Computed values

Sr$_{2}$GaAl$_{2}$ in C2/m | DFT (r2SCAN) | field gradient Vzz (Ga) 5.84 ×10²¹ V/m² | field gradient's asymmetry (Ga) 0.64 | quadrupole coupling size (Ga) 24.1 MHz | highest NQR line (Ga) 12.9 MHz
CaNbWO$_{6}$ in Pc | r2SCAN+U | elastic constant (C46) -5.2 GPa
LaCuAl$_{3}$ in I-4m2 | DFT (r2SCAN) | energy of formation -0.4 eV/atom
PaPuGa$_{6}$ in P-6m2 | DFT (r2SCAN) | states at the Fermi level per eV per atom of its element (Pa 6d) 0.29 | states at the Fermi level per eV per atom of its element (Pa 5f) 1.29 | states at the Fermi level per eV per atom of its element (Pu 6d) 0.31 | states at the Fermi level per eV per atom of its element (Pu 5f) 1.38 | states at the Fermi level per eV per atom of its element (Ga 4s) 0.020 | states at the Fermi level per eV per atom of its element (Ga 4p) 0.17
Pd$_{6}$AgZn in C2/m | DFT (r2SCAN) | mean Bader charge (Pd) -0.12 e | mean Bader charge (Ag) 0.14 e | mean Bader charge (Zn) 0.58 e
KThF$_{5}$ in C2/c | DFT (r2SCAN) | distance to the next valence band 0.01 eV
Ti3Co4Ge4 in Immm | DFT (r2SCAN) | energy of formation -0.4 eV/atom
NiRh$_{2}$Sn$_{4}$ in C2/m | DFT (r2SCAN) | states at the Fermi level 0.38 per eV per atom